Calculated properties

| formula | symmetry | case | method | remark | result |
|---|---|---|---|---|---|
| symmetric [1-10] tilt grain boundary on the (112) plane of C11b MoSi2 containing Ni in place of Mo | - | GB solute coverage = 1.22 atoms nm⁻² | DFT-r2SCAN | not checked against measurements | segregation energy at the most favourable site relative to the corresponding bulk MoSi2 site, negative if bound -0.74 eV |
| Si–N bond cleavage in the silicon nitride cluster model Si(NHSiH3)3-NH2 by HF with HCl in aqueous solution | - | microsolvated by 3 additional H2O, c(preassociated etchant) = 1 mol/L, associative path | PBE0-D3(BJ)/SMD//B3LYP-D4 | this method missed its lab check | reactant-complex free energy at 25 °C, referenced to the free reactants -35.3 kJ mol⁻¹; Gibbs free energy of the first transition state (Si-F bond formation and H transfer) relative to the separated reactants at 25 °C -4.9 kJ mol⁻¹; free-energy difference at 25 °C (first intermediate, an adduct, minus separated reactants) -53.2 kJ mol⁻¹; Gibbs free energy of the second intermediate (adduct) relative to the separated reactants at 25 °C -71.8 kJ mol⁻¹; TS3 free energy vs. free reactants (Si-N bond rupture, 25 °C) -31.3 kJ mol⁻¹; G(product complex) − G(separated reactants) at 25 °C -107.9 kJ mol⁻¹ |
| a-InGaZnO (In:Ga:Zn = 4:1:1) | - | In atom (neighbours O at 2.03, 2.07, 2.11 and 2.13 Å; nearest metal Ga at 3.25 Å; 2.49 Å from the defect) at an O vacancy (charge +1; the missing O was bonded to 4 In; nearest metals In at 2.2 Å, In at 2.3 Å, In at 2.5 Å, In at 2.7 Å and Ga at 3.3 Å) | LAK on r²SCAN geometries | a learned potential made the glass; it may ionize in a larger cell; this form is never the stable one in HSE06 | l = 0 component of the spin population in the atom's PAW augmentation sphere 0.004 electrons; p-projected spin density integrated over the atomic PAW sphere -0.002 electrons; d-orbital spin population in the atom's PAW sphere 0.000 electrons |
| single gas-phase pair of neutral K and Cd atoms | - | zero of energy at infinitely separated atoms, lowest electronic state obtained | scalar-relativistic Hartree-Fock | not checked against measurements | interaction energy ΔE_int at 2 Å 5.901 eV; interaction energy ΔE_int at 2.2 Å 3.664 eV; interaction energy ΔE_int at 2.4 Å 2.312 eV; interaction energy ΔE_int at 2.6 Å 1.465 eV; interaction energy ΔE_int at 2.8 Å 0.924 eV; interaction energy ΔE_int at 3 Å 0.578 eV |
| (0001) face of low quartz (SiO2), initially adsorbate-free and closed by Si–O–Si linkages, with HCl adsorbed to an areal density of 2.8 nm⁻² | - | reaction HCl(g) → HCl(surface, split or whole), 1.44 nm² supercell | RPBE//r²SCAN+rVV10 | not checked against measurements; a rebuilt layer, which a real surface needn't reach | ΔEr averaged over coverage from 0 to this value -0.51 eV; coverage-averaged reaction energy, 1.4 nm⁻² → this coverage -0.35 eV |
| CCHC(ads) → CHC(ads) + C(ads) on Ru(10-15) | - | - | optB88-vdW//rev-vdW-DF2 | not checked against measurements | surface reaction energy ΔE, each adsorbate in its own cell -0.65 eV |
| monoclinic Ga2O3 | - | hydrogen–vacancy defect pair (H_i–V_O), 3-fold Ga-coordinated O site, mean distance 1.91 Å, total magnetic moment 0 μB for q = +3 and 1 μB for q = +2, metastable configuration for q = +3 | DFT-r2SCAN | it has rearranged away from the named sites; one charge is never the lowest (negative U); the pair isn't bound at some charges; this method missed its lab check | (+3/+2) defect level above the top of the valence band 1.31 eV; (+3/+2) defect level below the bottom of the conduction band 1.72 eV |
| Si(100)-(2×1), with one H on each dimer atom | - | SiH2I2 adsorbed, 1.18 nm² cell | ωB97M-V//r²SCAN+rVV10 | not checked against measurements | adsorption energy of the intact molecule, negative when bound -0.50 eV |
| antipolar orthorhombic (Pbca) HfO2 with Gd on 12.5% of the cation sites and compensating vacancies on 3.12% of the O sites | - | stress-free, one quasi-random Hf28Gd4O62 cell | r²SCAN+rVV10 | not checked against measurements | smallest pseudocubic lattice constant 5.050 Å; second-longest pseudocubic lattice parameter 5.118 Å; longest edge of the pseudocubic cell 5.254 Å |
| amorphous In-Ga oxide (In:Ga = 1:1) | - | O atom (bonded to 3 In and 1 Ga; to 2 In and 1 Ga without the defect; 3.51 Å from the defect) at interstitial H (charge +1; as a hydroxyl; nearest metals Ga at 2.4 Å, In at 2.7 Å, Ga at 2.8 Å, In at 2.9 Å and In at 3.1 Å) | LAK on r²SCAN geometries | such values missed their lab check; a learned potential made the glass; includes a lasting rearrangement of the glass | ¹⁷O quadrupolar coupling constant C_Q 2.47 MHz |
| 4H-SiC (P63mc) at a substitutional Ge doping level of 7.6×10²⁰/cm³ (1.56% of Si lattice sites) | - | dopants: neutral and periodic, site: hexagonal, neighbors: 4 C, lattice: undoped r2SCAN, site symmetry: 3m, SOC: off | TASK on r²SCAN geometries | not checked against measurements; another form is close in energy, and other methods may prefer it | VBM energy of the doped crystal relative to the pristine VBM, after alignment at the host cores 0.006 eV; unfolded weight at the valence band edge Ev 99 %; VBM weight on Ge 0.6 %; doping-induced conduction band edge shift (aligned at the host cores) 0.013 eV; band-unfolding weight of the CBM state 99 %; Ge contribution to the conduction band minimum 1.0 % |
| monoclinic HfO2 | P21/c | Te on O's site, on the O site with 4 Hf neighbours at a mean 2.20 Å, net spin 0 μB at charge +6 and 1 μB at charge +5 | DFT-r2SCAN | it has rearranged away from the named sites; one charge is never the lowest (negative U); an unsure charge correction; one vibration describes it poorly; the host also self-traps holes; such barriers missed their lab check, and real ones can be far lower | Eb,p (classical, CC diagram, q = +5 before capture) 0.24 eV; hole capture barrier from Marcus theory (initial charge state +5) 0.18 eV |
| gas-phase dissociative electron attachment e⁻ + AlMe2(SMe) → AlMe(SMe)⁻ + CH3 | - | - | ωB97M-V//ωB97X-D3(BJ) | not checked against measurements | thermochemical threshold Eth(0 K) 2.13 eV |
| bare α-Al2O3(0001) | - | etch step PF3(g) → F (on 1 Al) + PF2 (on 1 Al and 1 O) (PF3 breaking its P-F bond), 1.37 nm² cell | r²SCAN+rVV10 | - | change in outward dipole moment per cell from the initial surface to the adsorbed products -0.27 e Å |
| F atom loss from gaseous WHF to form WH | - | - | ωB97M-V//ωB97X-D3(BJ) | not checked against measurements | BDE at 0 K 5.71 eV |
| gas-phase dissociation AlPhCl2 → AlPhCl + Cl | - | - | ωB97M-V//ωB97X-D3(BJ) | not checked against measurements | BDE at 0 K 5.22 eV |
| bare (010) surface of NiSi (space group Pnma, b < a and b < c) | - | surface Ni atom (bonded to H and 4 Si, and to Al of the adsorbate; 0.2 Å above the adsorbate-free surface's top heavy atom) beside reacted AlMe3 (split into C2H6Al (on Ni and Si) and CH3 (on Si)), coverage 0.89 × 10¹⁴ cm⁻² | r²SCAN ΔSCF on r²SCAN+rVV10 geometries | its lab check passed, but had no case like this; the thin slab distorts; the surface is metastable, as it has a lower form; other products may be lower | Ni 2p3/2 binding energy shift relative to the substrate peak -0.39 eV; Ni 2p3/2 BE shift from the substrate line (initial-state part only) -0.44 eV; final-state contribution to the Ni 2p3/2 core-level shift relative to the substrate peak 0.05 eV |
| gas-phase dissociative electron attachment e⁻ + SnMe3Cl → SnMe3⁻ + Cl | - | - | ωB97M-V//ωB97X-D3(BJ) | not checked against measurements | thermochemical threshold Eth(0 K) 2.73 eV |
| vitreous La2Si2O7 | - | reaction La-O + H2O → La-OH + H-O of one molecule with one La-O bond, single 2.16 Å bond picked for low TS energy, attacked La 6-fold coordinated by O, leaving O 3-fold coordinated by La with its other bonds at 127° and 138° to this one | PBE0-D3(BJ) on r²SCAN+rVV10 geometries | the same calculation in r2SCAN+rVV10 missed its lab check on reaction energies; a learned potential made the glass; other bonds change too; the search is unsure in glasses with a metal; the attacked bond doesn't fully break | energy of the product minus that of the free molecule plus the empty glass -0.94 eV |
| beta-Si3N4 | P6_3/m | interstitial platinum atom (Pt_i), net magnetization 0 μB (q = 0), 1 μB (q = -1) | DD-r²SCAN + one-dimensional multiphonon theory with HSE06 coupling | one charge is never the lowest (negative U); from an extrapolated curve; such values missed their lab check badly, and real capture can be far faster | direct NMP electron capture cross section, 300 K, charge state 0 1.8e-17 cm² |
| the gas-phase reaction GeCl4(C2H4) → GeCl4 + C2H4 | - | - | ωB97M(2)//PBE0-D3(BJ) | not checked against measurements; a ligand is only loosely held | bond dissociation enthalpy at 298 K 4.2 kJ mol⁻¹ |
| gas-phase DEA channel Fe(CO)5 + e⁻ → Fe(CO)4⁻ + CO | - | - | ωB97M-V//ωB97X-D3(BJ) | not checked against measurements; the double hybrid and the other functionals disagree | thermochemical threshold Eth(0 K) -0.59 eV |
| bare Mo(110) versus α-cristobalite SiO2(101) with 4.9 single silanols per nm² | - | initial uptake of MoCl5 after the inhibitor aniline (100 Pa; a layer with a one-molecule gap in each cell wherever it stays), gas-phase precursor at a pressure of 10 Pa | transition-state theory on r²SCAN+rVV10 (no better than guessing on published processes) | this method missed its lab check on sticking probabilities; first steps on ideal surfaces, not a film's selectivity; this approach missed its lab check on selectivity; uptake on Mo(110) may be too high; uptake on hydroxylated cristobalite may be too high | log10 of the uptake rate on Mo(110) over that on hydroxylated cristobalite (250 °C) 0.0; log10 of the uptake rate on Mo(110) over that on hydroxylated cristobalite (400 °C) 0.0; log10 of the uptake rate on Mo(110) over that on hydroxylated cristobalite (550 °C) 0.2 |
| an isolated pair of neutral K and Tc atoms | - | lowest electronic state found, relative to the separate atoms | scalar-relativistic MP2 | not checked against measurements | interaction energy ΔE_int at 1.3 Å 33.37 eV; interaction energy ΔE_int at 1.4 Å 22.08 eV; interaction energy ΔE_int at 1.5 Å 14.41 eV; interaction energy ΔE_int at 1.6 Å 9.406 eV; interaction energy ΔE_int at 1.8 Å 4.317 eV; interaction energy ΔE_int at 2 Å 2.343 eV |
| sinoite (Si2N2O) | - | phosphorus–carbon defect pair (PSi–CN), charge 0, atom: N with 1 P at 1.67 Å and 2 Si at 1.74 to 1.77 Å, 1.7 Å from the defect | DFT-r2SCAN | - | ground-state partial charge on nitrogen from Bader analysis -2.24 e; N Bader charge variation ΔQ with respect to the perfect lattice 0.07 e |
| F/InP(110) with 1.4 F atoms nm⁻² adsorbed on the originally clean surface | - | reaction F(g) → F(surface), 1.47 nm² supercell | RPBE//r²SCAN+rVV10 | r2SCAN+rVV10 missed its lab check on metals | ΔEr averaged over coverage from 0 to this value -3.78 eV |
| polar o-Hf0.5Zr0.5O2 with 12.5% of the cations replaced by Sn | - | cell relaxed to zero stress, single Hf14Zr14Sn4O64 SQS, all units switched together through Pbcm, oxygen penetrating the cation planes | DFT-r2SCAN | not checked against measurements | activation barrier for ferroelectric switching 162.4 meV per formula unit; energy offset of the reversed-polarization state from the starting state, without dopant migration 1.1 meV per formula unit; spontaneous polarization Ps (half the switched charge along c) 74.3 μC/cm2 |
| the reaction Ir(EtCp)(cod)(g) + 27/8 HCHO(g) → Ir(s) + 21/8 cyclo[C(CHCH3)CHCHCHCH](g) + 27/8 H2O(g) | - | cod: 1,5-cyclooctadiene | optB88-vdW//rev-vdW-DF2 | this method missed its lab check, putting depositions too far uphill | reaction energy (electronic) -1.45 eV; reaction free energy ΔG(T = 200 °C, pi = 1 bar for each gas) -2.97 eV; reaction free energy ΔG(T = 300 °C, pi = 1 bar for each gas) -3.29 eV; reaction free energy ΔG(T = 400 °C, pi = 1 bar for each gas) -3.61 eV |
| gaseous Ru(CO)3(PH3)⁻ | - | doublet, anion of: tricarbonyl(phosphine)ruthenium | ωB97X-D3(BJ) | - | max. Hirshfeld spin population per carbonyl ligand 0.14; Hirshfeld spin on the phosphine ligand 0.11 |
| CHNH2(ads) → NH2(ads) + CH(ads) on mixed-terminated (Al/Sc) Al3Sc(111) | - | - | harmonic transition-state theory on rev-vdW-DF2 | this method missed its lab check on barriers | base-10 logarithm of the forward reaction rate constant in s⁻¹ at 200 °C 3.0; base-10 logarithm of the forward reaction rate constant in s⁻¹ at 300 °C 5.0; base-10 logarithm of the forward reaction rate constant in s⁻¹ at 400 °C 6.3; log10 of the site-normalized backward rate constant in s⁻¹ at unit coverages, 300 °C 0.4 |
| substitutional C at the Ir site 0.8 Å below the Si-terminated IrSi(011) surface | - | off-site relaxation of C, indices for a cell with b < a < c | r²SCAN+rVV10 on rescaled rev-vdW-DF2 geometries | the same calculation in rev-vdW-DF2 missed its lab check on pure metals | E_sub (C from CH4(g) − 2 H2(g), Ir to Ir(s)) 4.35 eV |
| a free-standing (010) film of 4 cation layers cut from polar orthorhombic (Pca21) Hf0.5Zr0.5O2 | - | polar axis c, Hf and Zr in alternate planes, with 2 × (O replaced by 2 F) on each face per 27 Å² cell | LDA on r²SCAN+rVV10 geometries | not checked against measurements; it may have no barrier to the lower form; only metastable | surface energy per unit area (mean of both faces, relative to the crystal and free HF and H2O at 0 K) -1.0 J m-2; relative energy (references: monoclinic P21/c bulk, free HF and free H2O, 0 K) -354.7 meV per cation; reaction energy ΔEr of the pristine film with HF, releasing H2O, per O replaced by 2 F (negative if favourable) -2.459 eV; abs(E_vac(top face) − E_vac(bottom face)) 1.93 eV |